formula; symmetry; case; method; result
WB2P4; P63mc; (10-10) surface; DFT (r2SCAN); workfunction 5.20 eV
RuThGe₂; P2₁/m; -; DFT (r2SCAN); ΔE_f -0.69 eV atom⁻¹